crystal; case; method; remark; result
Si(111):Cl; reaction GeCl2(g) + Cl* → GeCl3* (insertion in a surface bond) at a surface Si atom, computational cell spanning 1.15 nm^2; rev-vdW-DF2//r2SCAN+rVV10; not checked against measurements; "E(TS) − E(adsorbed reactants) 1.44 eV; saddle-point energy relative to the reactant asymptote 1.14 eV; reverse barrier height 0.56 eV; largest energy rise from any state to any later state along the reaction coordinate 1.44 eV"
amorphous SiO₂ with 4.1 OH/nm²; reaction AlMe3 → AlC2H6* + CH3* (AlMe3 = trimethylaluminium), 1.45 nm² periodic slab model; HSE06-D3(BJ)//r2SCAN+rVV10; "r2SCAN+rVV10 missed its lab check on barriers; one patch of a glass that a learned potential made; the slab has a lower form"; "ETS − EIS, with the adsorbed state as initial state (IS) 2.78 eV; ΔE‡ relative to the separated reactants 1.68 eV"